Relaxed structures from a DFT study of B on Al's site at the Al core of the 90° Shockley partial in AlAs (F-43m)

They can include metastable forms and reference structures, such as a clean host or a free molecule. Learned potentials proposed many of the starting structures, and made any amorphous part.

The defect in the dipole's cell (Al287As288B, charge -2), relaxed in r2SCAN:
576
Lattice="19.6482 -19.728 0.0167 22.0094 19.728 -0.0284 0 0 16.0645" pbc="T T T"
As 20.451 -16.849 0.03
Al 22.748 -16.022 0.024
As 15.686 -13.552 0.021
As 22.642 -13.559 0.013
Al 18.01 -12.727 0.018
As 10.991 -10.266 0.025
As 17.978 -10.259 0.013
Al 20.303 -9.445 0.008
As 20.34 -6.982 0.007
Al 22.662 -6.158 0
Al 29.547 -6.223 0.009
Al 8.613 -6.123 0.018
Al 15.71 -6.13 0.006
As 29.612 -3.76 -0.003
As 36.282 -3.79 -0.003
As 8.517 -3.666 0.019
As 15.842 -3.67 0.007
Al 3.821 -2.869 0.024
Al 18.204 -2.858 0.005
As 18.566 -0.417 0
As 14.383 2.762 0.046
As 35.49 2.831 0.025
As 21.198 2.881 -0.001
Al 16.643 3.694 0.014
Al 23.533 3.713 -0.009
Al 37.81 3.708 0.006
As 30.658 6.112 0.021
As 16.727 6.152 0.006
As 23.639 6.173 -0.001
Al 19.029 6.982 0.002
Al 25.973 6.984 0.002
Al 32.996 6.967 0.005
As 12.163 9.41 -0.015
As 19.053 9.44 0.005
As 26.002 9.451 0.002
Al 14.462 10.217 0.016
Al 21.359 10.272 0.001
Al 28.331 10.276 0.007
As 14.434 12.659 0.047
As 21.319 12.733 0.002
As 28.302 12.744 -0.004
Al 16.721 13.493 -0.003
Al 23.629 13.56 -0.002
As 23.519 16.019 -0.004
Al 18.89 16.832 -0.005
As 3.472 -0.419 0.091
Al 1.142 0.422 0.05
Al 8.018 0.417 0.053
Al 30.655 3.624 0.055
Al 31.935 -3.026 0.171
B 14.031 0.675 0.306
As 32.5 -0.619 0.661
Al 11.968 0.604 1.147
As 12.255 -3.578 1.84
As 34.762 -0.611 1.795
Al 12.193 -6.059 1.949
Al 14.665 -2.72 1.944
As 28.818 -0.477 1.885
As 15.139 -0.257 1.873
Al 24.374 0.424 1.936
As 11.031 2.851 1.878
As 16.99 -16.841 2.037
Al 19.299 -16.012 2.036
As 19.178 -13.551 2.026
As 26.074 -13.529 1.992
Al 14.481 -12.761 2.029
Al 21.49 -12.734 2.019
As 14.477 -10.274 2.019
As 21.453 -10.273 2.014
As 28.342 -10.289 1.994
Al 30.658 -9.535 2.004
Al 9.831 -9.399 2.035
Al 16.81 -9.436 2.023
Al 23.762 -9.447 2.011
As 30.644 -7.104 2.006
As 16.852 -6.962 2.023
As 23.789 -6.99 2.007
As 9.843 -6.904 2.023
Al 19.193 -6.152 2.015
Al 26.102 -6.185 2
As 5.038 -3.673 2.04
As 19.326 -3.69 2.02
As 26.195 -3.724 1.989
Al 35.149 -3.042 2.022
Al 21.668 -2.857 2.001
Al 28.508 -2.937 1.994
As 22.012 -0.406 1.987
Al 17.486 0.438 2.002
Al 39.333 0.431 2.011
As 4.243 2.869 2.01
As 17.779 2.885 2.019
As 24.701 2.875 1.988
Al 34.202 3.577 2.023
Al 20.081 3.716 2.012
Al 27.077 3.665 1.994
Al 6.507 3.751 1.968
Al 13.263 3.772 1.98
As 27.149 6.141 2.003
As 34.154 6.082 2.008
As 13.316 6.206 1.993
As 20.178 6.175 2.013
Al 8.726 6.999 1.954
Al 15.614 6.987 2.013
Al 22.492 7 2.011
Al 29.494 6.958 2.035
As 15.614 9.429 2.024
As 29.518 9.448 2.015
As 22.522 9.463 2.013
Al 17.907 10.26 2.017
Al 24.842 10.286 2.012
As 17.862 12.713 2.022
As 24.811 12.751 2.011
Al 20.153 13.55 2.012
Al 27.134 13.59 2.011
As 20.037 16.008 2.01
Al 22.324 16.848 2.002
As 22.007 19.305 2.009
Al 32.937 -6.32 2.097
Al 7.365 -2.794 2.066
Al 4.671 0.422 2.068
As 31.767 2.782 2.107
As 32.897 -3.893 2.205
As 7.056 -0.344 2.169
Al 31.07 0.398 2.347
As 11.837 -0.372 3.562
Al 11.225 -2.736 3.906
Al 27.729 0.381 3.892
Al 9.914 3.734 3.912
As 9.877 6.188 3.942
As 20.451 -16.85 4.043
Al 22.752 -16.026 4.036
As 15.68 -13.565 4.033
As 22.634 -13.568 4.027
Al 18.004 -12.734 4.032
Al 24.934 -12.745 4.015
As 10.996 -10.271 4.036
As 17.977 -10.267 4.026
As 24.886 -10.294 4.016
Al 20.301 -9.45 4.022
Al 27.192 -9.5 4.005
Al 13.319 -9.394 4.018
As 27.183 -7.061 4.009
As 20.338 -6.988 4.019
As 13.338 -6.899 3.991
Al 29.501 -6.34 4.012
Al 22.656 -6.16 4.013
Al 15.685 -6.073 4.009
Al 8.69 -6.004 4.037
As 29.494 -3.924 3.987
As 22.78 -3.701 4.007
As 15.776 -3.586 4.001
As 8.731 -3.486 4.039
Al 3.794 -2.873 4.037
Al 25.103 -2.88 3.997
Al 18.174 -2.839 4.019
As 3.453 -0.42 4.027
As 25.402 -0.425 3.977
As 38.121 -0.421 3.955
Al 1.122 0.42 4.029
Al 14.098 0.422 4.016
Al 20.887 0.425 4.015
Al 35.734 0.405 3.967
As 28.225 2.821 4.018
As 14.345 2.887 3.993
As 21.213 2.877 4.014
As 35.456 2.857 4.018
As 7.597 3.004 3.992
Al 16.639 3.703 4.02
Al 23.551 3.701 4.007
Al 37.795 3.695 4.006
As 16.731 6.16 4.026
As 23.655 6.169 4.011
Al 12.169 6.99 4
Al 19.031 6.988 4.023
Al 25.991 6.987 4.015
Al 32.997 6.96 4.023
As 12.157 9.427 4.007
As 19.051 9.446 4.027
As 26.029 9.464 4.014
Al 14.465 10.207 4.039
Al 21.356 10.276 4.022
Al 28.361 10.313 4.021
As 21.311 12.736 4.023
As 28.367 12.804 4.011
Al 16.709 13.516 4.039
Al 23.619 13.56 4.016
As 23.497 16.018 4.013
Al 18.864 16.852 4.009
As 36.261 -3.758 4.072
As 18.523 -0.396 4.055
Al 30.636 3.625 4.115
As 30.653 6.112 4.062
As 14.44 12.639 4.076
Al 31.716 -3.036 4.19
Al 8.068 0.602 4.26
As 31.219 -0.622 4.583
Al 10.412 0.593 5.313
As 28.901 -0.637 5.77
As 11.004 2.92 5.926
As 16.958 -16.85 6.049
Al 19.275 -16.026 6.047
As 19.165 -13.56 6.043
As 26.073 -13.535 6.034
Al 14.516 -12.719 6.043
Al 21.479 -12.745 6.036
As 21.439 -10.283 6.033
As 28.343 -10.303 6.007
As 14.493 -10.243 6.023
Al 23.748 -9.46 6.022
Al 30.652 -9.519 6.032
Al 9.833 -9.407 6.046
Al 16.82 -9.414 6.027
As 30.631 -7.088 6.04
As 23.765 -7.006 6.023
As 9.844 -6.911 6.04
As 16.852 -6.942 6.012
Al 26.078 -6.216 6.019
Al 12.188 -6.052 6.019
Al 19.195 -6.147 6.024
As 26.147 -3.764 6.012
As 5.016 -3.704 6.031
As 19.325 -3.689 6.019
As 12.25 -3.561 6.011
Al 28.47 -3.054 5.998
Al 21.668 -2.861 6.019
Al 7.33 -2.811 6.027
As 34.819 -0.456 6.023
As 22.011 -0.412 6.018
Al 24.352 0.423 6.014
Al 39.258 0.414 6.004
As 4.234 2.873 6.029
As 17.756 2.873 6.031
As 24.69 2.875 6.02
Al 6.51 3.746 6.023
Al 13.281 3.733 6.004
Al 20.072 3.699 6.022
Al 27.059 3.67 6.022
As 27.145 6.146 6.027
As 13.3 6.182 6.009
As 20.179 6.163 6.026
As 34.205 6.165 6.031
Al 8.732 6.98 5.963
Al 15.6 6.985 6.035
Al 22.495 6.988 6.02
As 22.522 9.452 6.024
As 29.516 9.453 6.035
Al 17.902 10.268 6.036
Al 24.842 10.272 6.022
As 17.857 12.722 6.05
As 24.804 12.736 6.018
Al 20.145 13.568 6.028
Al 27.124 13.568 6.014
As 20.023 16.029 6.026
Al 22.314 16.862 6.018
As 21.986 19.32 6.003
Al 32.925 -6.283 6.088
As 32.87 -3.856 6.149
Al 35.085 -2.916 6.068
Al 14.659 -2.775 6.062
As 6.768 -0.411 6.093
Al 4.493 0.411 6.067
Al 17.373 0.428 6.077
As 31.955 2.842 6.104
Al 34.279 3.692 6.061
Al 29.489 6.966 6.062
As 15.609 9.43 6.052
As 14.992 -0.333 6.176
Al 32.546 0.43 6.316
As 10.248 -0.407 7.635
Al 10.84 -2.785 7.93
Al 28.015 0.345 7.917
Al 9.896 3.755 7.938
Al 22.739 -16.029 8.048
As 22.634 -13.568 8.042
Al 24.925 -12.717 8.03
As 24.886 -10.273 8.03
As 17.969 -10.249 8.045
Al 27.198 -9.495 8.017
Al 13.323 -9.423 8.036
Al 20.296 -9.442 8.042
As 27.188 -7.055 8.026
As 20.328 -6.977 8.041
As 13.364 -6.946 8.008
Al 29.494 -6.288 8.05
Al 22.651 -6.156 8.034
Al 15.709 -6.127 8.038
As 29.518 -3.867 8.039
As 8.523 -3.671 8.05
As 15.838 -3.668 8.038
As 22.778 -3.693 8.032
Al 3.817 -2.866 8.047
Al 18.201 -2.859 8.038
Al 25.107 -2.859 8.02
As 18.565 -0.418 8.038
As 25.552 -0.422 7.965
As 38.19 -0.416 8.041
Al 20.89 0.424 8.02
As 28.268 2.813 8
As 7.641 2.873 8.009
As 21.203 2.876 8.033
As 14.419 3.018 8.035
Al 23.54 3.704 8.027
Al 37.785 3.698 8.041
Al 16.7 3.768 8.042
As 9.866 6.199 7.976
As 16.761 6.208 8.042
As 23.644 6.167 8.032
Al 12.168 6.984 8.017
Al 19.056 7.015 8.035
Al 25.98 6.974 8.035
Al 32.997 6.959 8.047
As 12.159 9.42 8.02
As 26.006 9.443 8.034
As 19.067 9.466 8.039
Al 21.369 10.29 8.031
Al 28.334 10.27 8.044
As 21.322 12.748 8.03
As 28.303 12.738 8.03
Al 23.63 13.568 8.026
As 23.516 16.027 8.019
Al 18.847 16.858 8.037
As 20.441 -16.854 8.053
As 15.682 -13.557 8.055
Al 18.001 -12.722 8.052
As 10.992 -10.271 8.059
Al 8.613 -6.128 8.051
As 36.227 -3.726 8.082
Al 31.769 -2.964 8.145
As 31.462 -0.597 8.134
As 3.453 -0.417 8.106
Al 1.113 0.416 8.057
Al 7.957 0.399 8.054
Al 35.809 0.351 8.143
As 35.47 2.832 8.06
Al 30.667 3.581 8.101
As 30.666 6.085 8.06
Al 14.454 10.242 8.056
As 14.415 12.685 8.089
Al 16.69 13.552 8.051
Al 13.991 0.622 8.301
Al 11.66 0.596 9.371
As 12.255 -3.577 9.889
As 10.977 2.921 9.943
As 26.075 -13.532 10.023
As 21.448 -10.277 10.045
As 28.346 -10.287 10.025
Al 23.756 -9.454 10.042
As 30.649 -7.103 10.043
As 23.776 -6.998 10.04
Al 26.088 -6.197 10.033
Al 12.189 -6.06 9.986
As 26.173 -3.74 10.029
Al 21.658 -2.856 10.04
Al 28.481 -2.936 10.029
Al 14.691 -2.796 10.038
As 28.819 -0.491 10.039
As 21.99 -0.405 10.038
Al 24.36 0.412 9.968
Al 39.339 0.422 10.03
As 4.236 2.866 10.036
As 24.701 2.866 10.026
Al 27.084 3.648 10.021
Al 6.499 3.749 9.995
Al 20.075 3.709 10.045
Al 13.24 3.79 10.018
As 27.151 6.129 10.036
As 34.16 6.076 10.049
As 13.303 6.224 10.044
As 20.182 6.169 10.043
Al 8.727 7.003 9.986
Al 15.607 6.997 10.049
Al 22.494 6.999 10.039
As 22.524 9.462 10.04
Al 17.904 10.273 10.045
Al 24.843 10.286 10.039
As 17.859 12.725 10.045
As 24.811 12.752 10.037
Al 20.15 13.561 10.038
Al 27.133 13.59 10.039
As 20.035 16.015 10.029
Al 22.322 16.851 10.025
As 22.019 19.308 10.031
As 16.985 -16.845 10.066
Al 19.291 -16.016 10.063
As 19.177 -13.552 10.054
Al 14.48 -12.76 10.063
Al 21.488 -12.738 10.05
As 14.477 -10.271 10.051
Al 30.666 -9.533 10.05
Al 9.83 -9.407 10.069
Al 16.807 -9.425 10.059
As 9.841 -6.911 10.057
As 16.841 -6.947 10.069
Al 32.915 -6.216 10.114
Al 19.184 -6.146 10.053
As 5.035 -3.673 10.064
As 19.312 -3.683 10.064
Al 7.361 -2.797 10.09
Al 35.104 -2.809 10.092
As 34.582 -0.434 10.09
Al 4.661 0.42 10.088
Al 17.527 0.414 10.083
As 31.807 2.733 10.146
As 17.772 2.874 10.05
Al 34.22 3.563 10.077
Al 29.502 6.936 10.07
As 15.611 9.441 10.057
As 29.52 9.432 10.051
As 32.867 -3.773 10.176
As 15.249 -0.402 10.167
As 7.043 -0.347 10.196
Al 31.234 0.299 10.322
As 11.801 -0.402 11.687
Al 27.673 0.392 11.95
Al 35.91 0.38 11.916
Al 24.936 -12.746 12.047
As 24.888 -10.295 12.047
Al 27.194 -9.501 12.036
As 27.186 -7.063 12.04
As 13.335 -6.906 12.027
Al 29.503 -6.34 12.044
Al 22.654 -6.162 12.047
As 29.494 -3.928 12.018
As 22.774 -3.704 12.045
Al 25.096 -2.886 12.034
Al 11.197 -2.767 11.96
As 25.366 -0.431 12.025
As 38.264 -0.416 12.048
As 14.328 2.866 12.018
As 7.571 3.006 12.029
Al 16.625 3.69 12.05
Al 23.543 3.703 12.033
Al 37.806 3.707 12.043
Al 9.872 3.776 11.97
As 9.868 6.219 11.991
As 23.651 6.171 12.043
Al 19.026 6.98 12.047
Al 25.986 6.99 12.037
As 19.052 9.437 12.048
As 26.025 9.466 12.043
Al 21.355 10.273 12.047
Al 28.358 10.31 12.048
As 21.314 12.732 12.045
As 28.36 12.801 12.041
Al 23.621 13.559 12.043
As 23.503 16.018 12.036
Al 18.886 16.855 12.042
As 20.453 -16.85 12.071
Al 22.755 -16.028 12.069
As 15.693 -13.555 12.065
As 22.638 -13.569 12.058
Al 18.012 -12.728 12.062
As 10.993 -10.279 12.071
As 17.981 -10.263 12.058
Al 13.316 -9.4 12.05
Al 20.303 -9.448 12.054
As 20.337 -6.988 12.053
Al 15.681 -6.081 12.082
Al 8.683 -6.013 12.068
As 36.274 -3.741 12.056
As 15.766 -3.597 12.118
As 8.712 -3.497 12.072
Al 3.797 -2.873 12.063
Al 18.162 -2.834 12.07
As 3.478 -0.417 12.065
Al 1.148 0.422 12.051
Al 20.875 0.425 12.077
As 28.22 2.82 12.06
As 35.497 2.845 12.068
As 21.206 2.877 12.051
Al 30.651 3.572 12.136
As 16.724 6.15 12.053
As 30.66 6.076 12.098
Al 12.175 6.979 12.064
Al 32.997 6.95 12.053
As 12.163 9.422 12.057
Al 14.46 10.235 12.064
As 14.434 12.675 12.078
Al 16.711 13.538 12.055
Al 31.716 -3.04 12.222
As 18.517 -0.392 12.157
Al 14.063 0.406 12.177
Al 8.053 0.605 12.292
As 31.245 -0.627 12.742
Al 10.373 0.585 13.384
As 28.927 -0.619 13.79
As 28.346 -10.284 14.047
Al 26.093 -6.211 14.05
As 26.17 -3.76 14.045
Al 28.489 -3.033 14.014
As 34.906 -0.458 13.974
Al 24.324 0.438 14.037
Al 39.382 0.431 14.038
As 10.977 2.918 13.953
As 24.682 2.886 14.049
Al 27.044 3.699 14.034
Al 8.727 6.998 14.011
As 24.801 12.736 14.049
Al 27.122 13.569 14.045
As 20.049 16.01 14.049
As 16.982 -16.843 14.086
Al 19.293 -16.018 14.082
As 19.176 -13.554 14.074
As 26.073 -13.528 14.071
Al 14.518 -12.723 14.07
Al 21.489 -12.74 14.068
As 21.449 -10.279 14.064
As 14.494 -10.249 14.056
Al 23.757 -9.455 14.053
Al 30.657 -9.507 14.071
Al 9.83 -9.408 14.075
Al 16.824 -9.428 14.064
As 30.65 -7.072 14.072
As 16.862 -6.962 14.061
As 23.778 -7.001 14.055
As 9.839 -6.913 14.073
Al 32.95 -6.284 14.114
Al 19.198 -6.152 14.061
Al 12.187 -6.065 14.055
As 5.011 -3.701 14.063
As 19.327 -3.695 14.057
As 12.239 -3.581 14.055
Al 21.666 -2.864 14.055
Al 35.147 -2.923 14.062
Al 7.324 -2.81 14.064
As 22.007 -0.416 14.064
Al 4.515 0.411 14.117
As 4.234 2.873 14.069
As 17.738 2.867 14.065
Al 13.281 3.64 14.073
Al 20.057 3.696 14.054
Al 34.306 3.684 14.078
Al 6.506 3.751 14.068
As 13.309 6.111 14.065
As 20.169 6.159 14.056
As 27.137 6.166 14.055
As 34.205 6.157 14.064
Al 15.59 6.966 14.063
Al 22.486 6.987 14.05
Al 29.486 6.968 14.076
As 15.604 9.417 14.068
As 22.517 9.45 14.054
As 29.513 9.454 14.062
Al 17.902 10.246 14.057
Al 24.837 10.272 14.052
As 17.868 12.697 14.052
Al 20.156 13.551 14.056
Al 22.336 16.853 14.051
As 22.071 19.317 14.052
As 32.923 -3.85 14.168
Al 14.616 -2.713 14.163
As 6.799 -0.404 14.163
Al 17.287 0.434 14.162
As 31.97 2.814 14.171
Al 32.659 0.426 14.436
As 14.833 -0.228 14.466
As 10.328 -0.394 15.692
Al 27.933 0.41 15.896
As 13.367 -6.953 16.041
Al 25.118 -2.865 16.043
Al 10.835 -2.79 15.958
As 25.539 -0.416 15.973
Al 35.976 0.387 15.972
As 28.25 2.854 16.018
Al 9.917 3.754 15.983
As 9.867 6.199 16.013
Al 12.172 6.972 16.043
Al 24.932 -12.701 16.066
As 24.903 -10.252 16.064
Al 27.216 -9.46 16.054
Al 13.326 -9.428 16.068
As 27.234 -7.007 16.06
As 22.79 -3.695 16.061
As 38.293 -0.43 16.05
Al 20.885 0.43 16.052
As 7.655 2.882 16.05
